Crystal & Symmetry & Case & Functional & Remark & Result \\
\hline
Ca$_4$Zn$_2$NiRu$_3$ & Cm & - & HISS & - & density of electronic states g(E) within roughly 0.4 eV on either side of the Fermi level 0.338 states/eV per atom; mixing enthalpy with respect to Immm Ca$_2$ZnNi$_2$ and Immm Ca$_2$ZnRu$_2$ 58.14 meV per atom \\
hcp In & P6$_3$/mmc & - & HSE06 & - & density of electronic states g(E) within roughly 0.4 eV on either side of the Fermi level 0.428 states/eV per atom; highest zone-center phonon frequency of the computed cell 110.0 1/cm \\
Au9InSb2 & P-3m1 & - & HSE06 & doubtful & density of electronic states g(E) within roughly 0.4 eV on either side of the Fermi level 0.270 states/eV per atom \\
MnZnCo$_2$Se$_4$ & P-42m & - & PBEsol & doubtful & density of electronic states g(E) within roughly 0.4 eV on either side of the Fermi level 0.681 states/eV per atom; spin polarization near E$_F$ -52.16 %; Voigt–Reuss–Hill shear modulus 20.20 GPa; Young's modulus (Voigt–Reuss–Hill average) 52.31 GPa; highest zone-center phonon frequency of the computed cell 301.4 1/cm; largest local spin magnetic moment μ$_{spin}$ 2.197 μB \\
PtAl & Pnma & - & r2SCAN & doubtful: it relaxed to a cell whose proportions differ from the given one's by over 8% & density of electronic states g(E) within roughly 0.4 eV on either side of the Fermi level 0.318 states/eV per atom; highest zone-center phonon frequency of the computed cell 324.7 1/cm \\
AgCuSb & P4/nmm & - & HSE06 & - & density of electronic states g(E) within roughly 0.4 eV on either side of the Fermi level 0.255 states/eV per atom \\
CaMgGe$_3$ & Pmn2$_1$ & - & r2SCAN+D3(BJ) & - & density of electronic states g(E) within roughly 0.4 eV on either side of the Fermi level 0.192 states/eV per atom \\
Ca6Mg2CuAg3 & I4mm & - & BEEF-vdW & - & density of electronic states g(E) within roughly 0.4 eV on either side of the Fermi level 0.760 states/eV per atom; mixing enthalpy with respect to P4/mmm Ca$_3$MgAg$_2$ and P4/mmm Ca$_3$MgCu$_2$ 4.293 meV per atom \\
MgZnZr$_2$Rh$_2$ & Imma & - & r2SCAN+rVV10 & - & density of electronic states g(E) within roughly 0.4 eV on either side of the Fermi level 0.583 states/eV per atom; mixing enthalpy with respect to P4/nmm MgZrRh and P4/nmm ZnZrRh 6.389 meV per atom \\
CMo$_2$ & P-3m1 & - & LDA & - & density of electronic states g(E) within roughly 0.4 eV on either side of the Fermi level 0.536 states/eV per atom \\
Nb2Ru & Fmmm & - & PBEsol & doubtful: it relaxed to a cell whose proportions differ from the given one's by over 8% & density of electronic states g(E) within roughly 0.4 eV on either side of the Fermi level 0.898 states/eV per atom \\
Ti$_2$GeSi$_3$ & P4/mmm & constrained to the W$_2$GeSi$_3$ lattice & HSE06 & - & density of electronic states g(E) within roughly 0.4 eV on either side of the Fermi level 0.626 states/eV per atom \\
Ba$_2$Ca$_2$GaSn & P-1 & - & r2SCAN+SOC & - & density of electronic states g(E) within roughly 0.4 eV on either side of the Fermi level 0.717 states/eV per atom \\
NiPd$_2$Cu$_3$P$_6$ & R-3 & - & HSE06 & - & density of electronic states g(E) within roughly 0.4 eV on either side of the Fermi level 0.270 states/eV per atom; highest zone-center phonon frequency of the computed cell 344.1 1/cm; mixing enthalpy with respect to P-3m1 NiCuP$_2$ and P-3m1 PdCuP$_2$ 10.75 meV per atom \\
Ti4LiCu & Cmmm & - & BEEF-vdW & - & density of electronic states g(E) within roughly 0.4 eV on either side of the Fermi level 0.922 states/eV per atom \\
TiMo$_3$S$_6$Te$_2$ & P3m1 & +3% (0001) biaxial strain, out-of-plane dimension fixed & r2SCAN & - & density of electronic states g(E) within roughly 0.4 eV on either side of the Fermi level 0.226 states/eV per atom \\
CuAg7P4 & P-43m & - & HSE06 & - & density of electronic states g(E) within roughly 0.4 eV on either side of the Fermi level 0.369 states/eV per atom; highest zone-center phonon frequency of the computed cell 265.0 1/cm; mixing enthalpy with respect to Fm-3m Cu$_2$P and Fm-3m Ag$_2$P 19.92 meV per atom \\
NbW2Mo9 & Immm & - & WC & - & density of electronic states g(E) within roughly 0.4 eV on either side of the Fermi level 0.590 states/eV per atom \\
ZnSi & Pnma & constrained to the MgSi lattice & BLYP & - & density of electronic states g(E) within roughly 0.4 eV on either side of the Fermi level 0.293 states/eV per atom \\
Nb$_3$CuAu$_2$Zn$_6$ & Cmmm & uniaxially strained by -3.6% along [010], zero transverse strain & r2SCAN & - & density of electronic states g(E) within roughly 0.4 eV on either side of the Fermi level 0.372 states/eV per atom; applied uniaxial stress (σ > 0 for tension) -7.467 GPa \\
CuCN$_2$ & P2$_1$/c & - & r2SCAN+rVV10 & - & density of electronic states g(E) within roughly 0.4 eV on either side of the Fermi level 0.416 states/eV per atom; Voigt–Reuss–Hill shear modulus 35.05 GPa; Young's modulus (Voigt–Reuss–Hill average) 94.63 GPa; highest zone-center phonon frequency of the computed cell 1982 1/cm; VRH Poisson's ratio 0.350; polycrystalline longitudinal elastic wave velocity v$_l$ 5.944 km s⁻¹ \\
Hf$_4$S$_5$Te$_3$ & P3m1 & - & r2SCAN & - & density of electronic states g(E) within roughly 0.4 eV on either side of the Fermi level 0.234 states/eV per atom \\
PdRhCo$_3$ & Cmmm & - & r2SCAN & - & density of electronic states g(E) within roughly 0.4 eV on either side of the Fermi level 0.932 states/eV per atom; spin polarization near E$_F$ -57.44 %; largest local spin magnetic moment μ$_{spin}$ 2.051 μB \\
CrAu$_5$ & Cmmm & -2.25% (001) biaxial strain, out-of-plane dimension fixed & HSE06 & - & density of electronic states g(E) within roughly 0.4 eV on either side of the Fermi level 0.210 states/eV per atom; largest local spin magnetic moment μ$_{spin}$ 4.074 μB \\